Calculated properties

monoclinic In4TeSeS2 (Pm, No. 6), two-dimensional crystal, layer count 1 | rev-vdW-DF2 | directional harmonic mean hole mass ⟨1/m_h*⟩⁻¹: 0.239 m₀
Bi3SbSe3Te3 (Cm) | PBE+D3 | directional harmonic mean hole mass ⟨1/m_h*⟩⁻¹: 0.145 m₀
monoclinic MgZn2Al2Si3N8 (Pm, No. 6) | LDA | directional harmonic mean hole mass ⟨1/m_h*⟩⁻¹: 0.990 m₀ | excess enthalpy over a mechanical mixture of Pm Zn3Al2Si3N8 and Pm Mg3Al2Si3N8: 1.168 meV atom⁻¹
triclinic ordered Si2.25Ge0.75N4 (P1, No. 1) | LDA (remark: doubtful) | directional harmonic mean hole mass ⟨1/m_h*⟩⁻¹: 1.452 m₀
monoclinic Mg2ZnCd3O6 (Cm, No. 8) | r2SCAN | directional harmonic mean hole mass ⟨1/m_h*⟩⁻¹: 0.709 m₀ | excess enthalpy over a mechanical mixture of Cm MgZn2O3 and Cm MgCd2O3: -3.647 meV atom⁻¹
monoclinic Zn3Cd5S4Se2Te2 (Cm, No. 8) | r2SCAN | directional harmonic mean hole mass ⟨1/m_h*⟩⁻¹: 0.319 m₀ | excess enthalpy over a mechanical mixture of Pm Cd4S2SeTe and Pm Zn4S2SeTe: 9.176 meV atom⁻¹
HfZrS2Se2, two-dimensional crystal | PBE | directional harmonic mean hole mass ⟨1/m_h*⟩⁻¹: 0.193 m₀
rhombohedral Bi2Se3 (R-3m, No. 166) | r2SCAN+D3(BJ) | directional harmonic mean hole mass ⟨1/m_h*⟩⁻¹: 0.145 m₀ [lab value: hole mass 0.12 m_e]
trigonal Na6SO5 (P3, No. 143) | PBEsol (remark: doubtful) | directional harmonic mean hole mass ⟨1/m_h*⟩⁻¹: 2.469 m₀
trigonal Ga3Al2InN6 (P31m, No. 157) | WC | directional harmonic mean hole mass ⟨1/m_h*⟩⁻¹: 0.480 m₀ | excess enthalpy over a mechanical mixture of P3m1 GaAlN2 and P3m1 GaInN2: -22.99 meV atom⁻¹
monoclinic Y2In2Ga3AlN8 (Pm, No. 6) | PBE (remark: doubtful) | directional harmonic mean hole mass ⟨1/m_h*⟩⁻¹: 0.827 m₀
monoclinic In2GaSe3 (Cm, No. 8), two-dimensional crystal, number of layers: 2 | PBE+D3(BJ) | directional harmonic mean hole mass ⟨1/m_h*⟩⁻¹: 2.058 m₀
orthorhombic SnSe (Pnma, No. 62), two-dimensional crystal, number of layers: 3 | LDA | directional harmonic mean hole mass ⟨1/m_h*⟩⁻¹: 0.207 m₀
triclinic Mo3Se2S4 (P1, No. 1) | GFN1-xTB (tight binding) (remark: doubtful: it relaxed to a cell whose proportions differ from the given one's by over 8%) | directional harmonic mean hole mass ⟨1/m_h*⟩⁻¹: 1.170 m₀ | Hill shear modulus: 25.55 GPa | Hill-averaged Young's modulus: 65.62 GPa | maximum phonon frequency at Γ (simulation cell): 379.0 cm⁻¹ | excess enthalpy over a mechanical mixture of R3m MoSe2 and R3m MoS2: -22.65 meV atom⁻¹
hexagonal ordered GaTe0.5Se0.5 (P6_3mc, No. 186) | PBE+D3(BJ) | directional harmonic mean hole mass ⟨1/m_h*⟩⁻¹: 0.149 m₀ | Hill shear modulus: 17.58 GPa | Hill-averaged Young's modulus: 43.88 GPa | C11: 79.10 GPa | C12: 20.13 GPa
monoclinic Mg4SeSTe2 (Pm, No. 6) | rSCAN (remark: doubtful) | directional harmonic mean hole mass ⟨1/m_h*⟩⁻¹: 0.548 m₀